Calculated properties

- tetragonal RuTa₂ (P4/mmm): PBEsol average DOS within approximately ±0.2 eV of the Fermi level 0.830 states/eV per atom
- monoclinic Ga₂In₂La₃ (C2/m), (010)-oriented surface, 10.4 Å slab: HSE06 average DOS within approximately ±0.2 eV of the Fermi level 0.664 states/eV per atom
- orthorhombic BiPt₂Sn (Pmmn): r2SCAN average DOS within approximately ±0.2 eV of the Fermi level 0.418 states/eV per atom
- trigonal Se₆Sn₂V (P3̄1m): rev-vdW-DF2 (remark: doubtful: the cells may differ in a second way, such as a distortion that only some of them made, so their differences needn't come from the stated change) average DOS within approximately ±0.2 eV of the Fermi level 0.524 states/eV per atom
- TaIrCo (P63/mmc): N12 average DOS within approximately ±0.2 eV of the Fermi level 0.753 states/eV per atom
- Ga4AlN2As3 (R3m): PBEsol average DOS within approximately ±0.2 eV of the Fermi level 0.075 states/eV per atom
- cubic InRh₄Se₈ (F4̄3m), (001)-oriented surface, 5.3 Å slab: LDA average DOS within approximately ±0.2 eV of the Fermi level 0.661 states/eV per atom
- monoclinic GaGe₂Na₅ (P2₁/m), (100)-oriented surface, 11.1 Å slab: WC average DOS within approximately ±0.2 eV of the Fermi level 0.104 states/eV per atom